| compound | space group | case | method | volume [Å³/atom] |
|---|---|---|---|---|
| monoclinic AlInPBr | Pm, no. 6 | (2+2) SL | PBEsol | 25 |
| orthorhombic Fe2Pt4CuNi | Pmma, no. 51 | (2+2) SL | PBE | 14 |